Calculations on RbHS [R3m] with HSE06 yield a theoretical smallest valence-to-conduction band gap at the same k-point of 4.217 eV.

With MACE-MPA-0 (machine-learned potential), we obtain for Al5N2As3 [Imm2] (remark: doubtful: it relaxed to a cell whose proportions differ from the given one's by over 8%) a Voigt–Reuss–Hill shear modulus of 40.91 GPa, a Young's modulus (Voigt–Reuss–Hill average) of 107.8 GPa, a Poisson's ratio νH in the Hill approximation of 0.318, a polycrystalline P-wave velocity of 6.368 km/s, a transverse elastic wave velocity in the polycrystal of 3.289 km/s and a θD from the mean sound velocity of 426.1 K.